DFT results

crystal, symmetry, system, functional, remark, result
diamond(111) with H covering the rest of the surface, -, "reaction F* + H* → HF(g) (recombinative desorption) at two neighbouring top atoms (C-F and C-H), 0.88 nm² cell", HSE06-D3(BJ)//r2SCAN+rVV10, "its k-points omit Γ, so the gap may be too wide", "calculated band gap of the thin slab before the reaction step (surface states included) 3.78 eV; E_HOMO (slab, vs. vacuum, before reaction) -4.77 eV; E_LUMO of the slab vs. vacuum (before the step) -0.98 eV"
N1 Ta1, #189, "substitutional molybdenum impurity at the tantalum site (Mo_Ta), the lowest of the inequivalent sites", DFT-r2SCAN, not checked against measurements; may not be converged with the cell's size, "Mo impurity formation energy, referenced to bulk Mo and bulk Ta 1.79 eV"
"hydroxylated α-Al2O3(0001), with 15.3 bridging OH per nm²", -, "surface O atom (bonded to H and 2 Al, and to Al of the adsorbate; donating 2 H bonds to O; level with the adsorbate-free surface's top heavy atom; one of 3 alike) beside intact adsorbed Al2Cl6, coverage 0.73 per nm²", HSE06 ΔSCF on r2SCAN+rVV10 geometries, "its lab check passed, but had no case like this; partly dissociated, with a bond stretched by over 18%", "O 1s BE (vs. E_vac of the adsorbate-free surface, one-point calibration to experiment) 536.41 eV; O 1s core-level shift with respect to the substrate line 2.26 eV"
CH3CHI(ads) on CH2CHCH2-precovered Ru(0001) with a CH2CHCH2 areal density of 2.9 × 10^14 cm⁻², -, 1.02 nm² cell, rev-vdW-DF2, an adsorbed state may be short-lived, "d(C_ads–Ru_surf), shortest 2.10 Å; d(I_ads–Ru_surf), shortest 2.73 Å; r(C–H) within the adsorbate 1.10 Å; adsorbate C–C bond length 1.52 Å; r(C–I) within the adsorbate 2.32 Å"
amorphous In-Zn oxide (In:Zn = 1:3), -, "In atom (bonded to 5 O; 2.45 Å from the defect) at interstitial H (charge -1; as a hydroxyl; nearest metals In at 2.4 Å, In at 2.5 Å, Zn at 2.6 Å, Zn at 2.8 Å and In at 3.0 Å)", LAK on r2SCAN geometries, "such values missed their lab check, which had only other elements; a learned potential made the glass; it may ionize in a larger cell; metals trap two of the electrons, and in HSE06 such forms are almost never as stable as charge +1", ¹¹⁵In NMR quadrupolar coupling parameter C_Q -163 MHz
amorphous In-Ga-Zn-O (In:Ga:Zn = 1:2:1), -, "Ga atom (bonded to 4 O; 3.75 Å from the defect) at interstitial H (charge +1; as a hydroxyl; nearest metals In at 2.6 Å, Zn at 2.7 Å, In at 2.8 Å, Zn at 2.9 Å and In at 3.0 Å)", LAK on r2SCAN geometries, such values missed their lab check; a learned potential made the glass, C_Q(⁷¹Ga) 19.7 MHz
AlN (0001) face with adsorbed fluorine (F/top-layer Al atomic ratio = 0.75), -, "C atom (bonded to 3 H and O) of intact adsorbed MeOH, coverage 1.00 per nm²", r2SCAN+rVV10, the slab has an unscreened polarization field; a bond of the surface opens, shortest C–H bond length 1.08 Å; d_max(C–H) 1.09 Å; length of the C–O bond 1.46 Å; z coordinate relative to the highest non-hydrogen atom of the slab without adsorbate 1.4 Å
IrF6 adsorbed on Ir(211) precovered with 6.4 CH3 per nm², -, 1.09 nm² cell, optB88-vdW//rev-vdW-DF2, the same calculation in rev-vdW-DF2 missed its lab check on clean surfaces; an adsorbed state may be short-lived; it binds differently on the clean surface, change in adsorption energy relative to the clean surface (positive = weaker binding) 0.35 eV